First-principles data

Q: What does PET-OMAD, anharmonic (SCPH), on a structure that the potential relaxed and DFT didn't give for orthorhombic ordered Cd0.5Zn0.5CN2 [I212121, #24] (temperature: 300)?
A: The static ω_min in the supercell (SCPH, ML potential, T = 300 K) is 33 cm^-1, the lowest cell-doubling ω_static (SCPH, 300 K, MLIP) is 33 cm^-1, the static ω(Γ) of the lowest optical mode, if IR-active, at T = 300 K (SCPH, MLIP) is 39 cm^-1, the anharmonicity measure σ including zero-point motion at 300 K from SCPH with a machine-learned potential is 0.26, the vibrational free energy F_vib at T = 300 K (SCPH, ML potential) is 66.7 meV atom⁻¹ and the temperature above which the structure is dynamically stable by SCPH with a machine-learning interatomic potential is 0.0 K.

Q: What does PET-OMAD, anharmonic (SCPH), on a structure that the potential relaxed and DFT didn't give for trigonal Cd4Mg7Ag2I18Br6 [P312, #149] (temperature: 300)?
A: The static ω_min in the supercell (SCPH, ML potential, T = 300 K) is 9 cm^-1, the lowest cell-doubling ω_static (SCPH, 300 K, MLIP) is 9 cm^-1, the static ω(Γ) of the lowest optical mode, if IR-active, at T = 300 K (SCPH, MLIP) is 15 cm^-1, the anharmonicity measure σ including zero-point motion at 300 K from SCPH with a machine-learned potential is 0.41, the vibrational free energy F_vib at T = 300 K (SCPH, ML potential) is -69.4 meV atom⁻¹ and the σ^A (300 K, SCPH, MLIP, no zero-point motion) is 0.40.

Task: estimate the PET-OMAD, anharmonic (SCPH), on a structure that the potential relaxed and DFT didn't result for orthorhombic BeTi3B5 [Amm2, #38] (temperature: 300).
Answer: static ω_min in the supercell (SCPH, ML potential, T = 300 K) 136 cm^-1, lowest cell-doubling ω_static (SCPH, 300 K, MLIP) 136 cm^-1, anharmonicity measure σ including zero-point motion at 300 K from SCPH with a machine-learned potential 0.16, vibrational free energy F_vib at T = 300 K (SCPH, ML potential) 87.0 meV atom⁻¹, temperature above which the structure is dynamically stable by SCPH with a machine-learning interatomic potential 0.0 K and σ^A (300 K, SCPH, MLIP, no zero-point motion) 0.12